| compound | space group | system | theory | density of states within about 0.4 eV of the Fermi energy [states/eV per atom] |
|---|---|---|---|---|
| monoclinic Ti4CoNi3Si4 | Pm | uniaxially strained by -1.5% along [010] | mBEEF | 0.584 |